NbAuAl (space group P-6m2), (11-20) surface, 8.7 Å thick film by HSE06 -> computed energy band gap 0.00 eV
K2SrZn2Se2S2 (space group Cm) by HSE06 -> formation energy from the elements -1.34 eV per atom
V<sub>2</sub>Mo<sub>3</sub>Cr<sub>4</sub> (space group P-3m1) by PBEsol (remark: without LO-TO splitting) -> highest optical phonon frequency at Γ 292 cm^-1
CsLaTe<sub>2</sub> (space group R-3m), v<sub>La</sub>[0], 28-site supercell by HSE06 -> computed largest eigenvalue gap in the neighborhood of the Fermi level 1.873 eV, total magnetic moment per cell 3 μB, largest local spin magnetic moment μ<sub>spin</sub> 0.373 μB
SrAg2AuGa4 (space group I4/mmm) by r2SCAN -> density of states N(E) averaged over approximately E<sub>F</sub> ± 0.4 eV 0.366 states/eV per atom
Sr2SnS3Se (space group Ama2), neutral Sn-on-Sr antisite (7-fold site), 28-atom cell by LC-ωPBE -> computed largest eigenvalue gap in the neighborhood of the Fermi level 7.684 eV, computed gap between the highest occupied and lowest unoccupied levels 7.684 eV
Ta<sub>4</sub>WCr (space group P4/mmm), W<sub>Cr</sub>[0], supercell size: 24 atoms, reference: pure elements by r2SCAN-L (remark: doubtful: it includes the strain energy of another functional's geometry) -> defect formation enthalpy ΔH<sub>f</sub> -0.10 eV
Zr<sub>2</sub>InN, thin film exposing the (11-20) face, ≈10-Å-thick layer, indices in the ordered crystal's lattice basis by r2SCAN -> density of states N(E) averaged over approximately E<sub>F</sub> ± 0.2 eV 0.427 states/eV per atom
TaWS<sub>3</sub>Se (space group Cm) by HSE06+D3(BJ) -> formation energy from the elements -1.04 eV per atom
ScZrZn<sub>2</sub> (space group P4/mmm), (110) surface, 11.5 Å thick film by r2SCAN -> mean NN distance 2.816 Å, distance between the top and bottom atomic planes of the slab 9.558 Å, closest atom–atom distance 2.761 Å
Gd<sub>2</sub>Ti<sub>2</sub>O<sub>7</sub> pyrochlore, Hf<sub>Ti</sub>, substitution level 1/8 by r2SCAN -> total magnetic moment per cell 56 μB, largest local spin magnetic moment μ<sub>spin</sub> 6.903 μB
InGaZnO<sub>4</sub> (space group R3m), N<sub>i</sub>[0], 28-site supercell by PBEsol -> total magnetic moment per cell 1.026 μB, largest local spin magnetic moment μ<sub>spin</sub> 0.344 μB
ordered Sn<sub>0.5</sub>Si<sub>2.5</sub>N<sub>4</sub> (space group Pm) by HSE06+BSE -> electron–hole binding energy of the lowest direct excitonic state 0.682 eV, lowest optically allowed excitonic transition energy 4.131 eV, refractive index n at 589 nm with electron-hole interaction 2.096
Sc<sub>4</sub>Zn (space group I4/mmm) by PBEsol -> c<sub>33</sub> 84.47 GPa, c<sub>44</sub> 46.09 GPa, ν<sub>H</sub> 0.269, aggregate compressional wave velocity V<sub>P</sub> 5.284 km s⁻¹, polycrystalline transverse sound velocity 2.971 km s⁻¹, Debye temperature from elastic constants 353.5 K
Ti<sub>12</sub>CO<sub>3</sub>N<sub>2</sub> (space group Cmm2) by r2SCAN -> mean atomic volume 12.4 Å^3/atom
VMo<sub>2</sub>C<sub>2</sub> (space group R-3m), (11-20) surface, 10.3 Å thick film by PBEsol -> density of states N(E) averaged over approximately E<sub>F</sub> ± 0.2 eV 0.704 states/eV per atom
ZrRh5Al4 (space group P4/mmm) by PBEsol -> density of states N(E) averaged over approximately E<sub>F</sub> ± 0.2 eV 0.343 states/eV per atom, G<sub>Hill</sub> 100.8 GPa, VRH-averaged elastic modulus E 259.7 GPa, c<sub>11</sub> 343.1 GPa, c<sub>12</sub> 125.9 GPa, c<sub>13</sub> 140.8 GPa
Sc<sub>3</sub>In<sub>2</sub>Ga<sub>2</sub>N<sub>7</sub> (space group R3m), Si<sub>N</sub> (site 3 of 7), doped with 14.3% silicon by PBEsol -> computed gap between the highest occupied and lowest unoccupied levels 0.000 eV
Pd4Cu5 (space group Immm) by r2SCAN+D3(BJ) -> density of states N(E) averaged over approximately E<sub>F</sub> ± 0.4 eV 0.531 states/eV per atom
rock salt AlN, Ge<sub>N</sub>, substitution level 1/27 by B1WC -> computed largest eigenvalue gap in the neighborhood of the Fermi level 2.713 eV, computed gap between the highest occupied and lowest unoccupied levels 0.000 eV, total magnetic moment per cell 1 μB, largest local spin magnetic moment μ<sub>spin</sub> 0.311 μB; vs expt.: undoped AlN (adamantine, P63mc): band gap 6.2 eV (300 K)
Ti<sub>8</sub>C<sub>5</sub> (space group R-3m) by HSE06 -> density of states N(E) averaged over approximately E<sub>F</sub> ± 0.4 eV 0.335 states/eV per atom
Sc<sub>9</sub>ZrAl<sub>2</sub> (space group P4/mmm), Ge<sub>Al</sub>, substitution level 1/4 by HSE06 -> density of states N(E) averaged over approximately E<sub>F</sub> ± 0.4 eV 0.972 states/eV per atom
ordered ZrRhIn<sub>0.75</sub>Ga<sub>0.25</sub> (space group Imm2) by LAK (remark: doubtful: it includes the strain energy of another functional's geometry) -> energy of mixing ΔE<sub>mix</sub> (reference states: ZrRhGa and ZrRhIn, both in space group P-6m2) 5.194 meV atom⁻¹
BaC<sub>2</sub> (space group C2/c), Cs<sub>Ba</sub>, doped with 12.5% cesium by r2SCAN -> lattice parameter a 7.841 Å, cell length b 4.733 Å, unit-cell edge length c 8.276 Å, ⟨d<sub>NN</sub>⟩ (dopant site, 8-fold coordination) 3.420 Å, volume change per atom 2.812 %
Au<sub>3</sub>Cu<sub>2</sub> (space group Immm), (001) surface, 15.0 Å thick film by HSE06 -> computed energy band gap 0.00 eV
BaGaSbF (space group P4/nmm), (101) surface, 8.3 Å thick film by PBEsol -> conduction band minimum below the vacuum level 3.53 eV
SrY2F8 (space group C2) by r2SCAN (remark: doubtful) -> effective mass of electrons 1.10 m0
TaTcIrAl (space group F-43m), Nb<sub>Ta</sub>, doped with 25% niobium by PBEsol -> density of states N(E) averaged over approximately E<sub>F</sub> ± 0.4 eV 0.109 states/eV per atom
α-quartz GeO<sub>2</sub> (space group P3<sub>1</sub>21), Pd<sub>Ge</sub>, substitution level 1/9 by HSE06 -> unit-cell edge length c 5.854 Å, ⟨d<sub>NN</sub>⟩ (dopant site, 4-fold coordination) 1.906 Å, volume change per atom 0.376 %
Ag<sub>2</sub>CdSiSe<sub>2</sub>Te<sub>2</sub> (space group Fmm2), Bi<sub>Te</sub>, substitution level 1/8 by HSE06 (remark: doubtful: it includes the strain energy of another functional's geometry) -> substitution energy 1.57 eV
Lu<sub>5</sub>Ir<sub>2</sub> (space group C2/c), (001) surface, 7.0 Å thick film by r2SCAN -> mean NN distance 2.680 Å, distance between the top and bottom atomic planes of the slab 5.628 Å, closest atom–atom distance 2.623 Å
BeCd<sub>3</sub>Te<sub>4</sub> (space group P-43m) by r2SCAN -> computed largest eigenvalue gap in the neighborhood of the Fermi level 1.683 eV, computed gap between the highest occupied and lowest unoccupied levels 1.683 eV